Computed values

compound & symmetry & system & theory & remark & ⁶⁹Ga quadrupole coupling constant [MHz] \\
\hline
wurtzite gallium mononitride & P63mc, #186 & Mg_{Ga}–Zn_{Ga} center, charge -1, spin 1/2, about C1 symmetry, nucleus: Ga with 4 N at 1.92 to 1.95 Å, 1.92 Å from the atom with the most spin, mean of 2 alike & DD-PBE0 on HSE06 geometries & the sign means little, as η is near 1 & 3.67 \\